First-principles data

tetragonal Ga2S2Te (I41md, #109) by r2SCAN+SOC -> calculated largest spacing between adjacent energy levels near the Fermi level 2.405 eV, calculated E_gap (HOMO-LUMO) 2.405 eV
Ta3WO6 (R3), Hf substituting for Ta (site 3 of 3), 1 in 12 by DFT-r2SCAN (remark: doubtful: the cells may differ in a second way, such as a distortion that only some of them made, so their differences needn't come from the stated change) -> energy of substitution -2.7 eV
RaHN (I4mm), neutral Ra vacancy, 24-atom cell, from the pure elements by DFT-PBEsol -> defect formation enthalpy ΔHf 3.7 eV
Yb4Rh7Ge6 (Im-3m) by DFT-PBEsol (remark: doubtful) -> cell parameter a 8.257 Å [measured: a = 8.254 Å (U4Re7Si6 type)]
monoclinic Li2MgS3SeSi (Cm, #8) by DFT-PBEsol -> ρ 2.444 g/cc, mean nearest-neighbour distance 2.259 Å, cell parameter a 7.746 Å, b lattice parameter 7.658 Å, c-axis length 6.710 Å, conventional unit-cell parameter β 124.5 deg
rhombohedral Co2Sb3 (R-3c, #167), neutral nitrogen at an interstitial site, 30-atom cell, Co-rich by PET-OMat-S (machine-learned potential) -> defect formation enthalpy ΔHf 1.4 eV
orthorhombic SbSc5Se4 (Immm, #71) by DFT-PBEsol -> bulk modulus 86 GPa
K2BaPtO4 (I-4m2), Bi substituting for Pt, 1 in 4 by DFT-r2SCAN (remark: doubtful: two programs disagree under PBEsol) -> energy of substitution -0.1 eV
orthorhombic BaH4Mg (110) surface (Cmcm, #63), 11.8 Å film by PBEsol+D3(BJ) -> calculated minimum direct energy gap 2.011 eV
La2YIrO7 (Ama2) by DFT-HSE06 (remark: doubtful) -> calculated electronic band gap 0.8 eV
monoclinic AlInN2 (Cm, #8), boron substitutional on aluminum (site 2 of 3), 1 in 8 by DFT-HSE06 -> energy of substitution 1.8 eV
trigonal Cl6GeRbV (11-20) surface (P312, #149), 13.0 Å film by DFT-HSE06 -> EA 4.7 eV
tetragonal AlAu3Pd4 (I4/mmm, #139), neutral missing palladium atom, 32-atom cell by DFT-r2SCAN -> density of electronic states g(E) within roughly 0.4 eV on either side of the Fermi level 0.290 states/eV per atom
Mg2CdZn5O8 (R3m), neutral O vacancy (site 8 of 8), 48-atom cell, from the pure elements by r2SCAN+rVV10 -> defect formation enthalpy ΔHf 2.1 eV
beta-tungsten(VI) oxide (Pbcn, #60), hafnium substitutional on tungsten, 1 in 8 by B3PW91 (remark: doubtful: the k-mesh, or the interpolation on it, may be too coarse) -> calculated largest spacing between adjacent energy levels near the Fermi level 2.416 eV, net spin magnetization integrated over the cell 0.500 Bohr magnetons, maximum spin magnetic moment on a single atom 0.075 Bohr magnetons [measured: WO3 (P21/c): band gap 2.6 eV (n-type)]
hexagonal C2N2NbTa3 (11-20) surface (P-6m2, #187), 4.5 Å film by DFT-PBEsol -> surface formation energy 3.2 J/m2